crystal; symmetry; system; functional; calculated band gap [eV]
Y6In5Ga; Cmmm; (100) surface, 7.8 Å film; HSE06; 0.00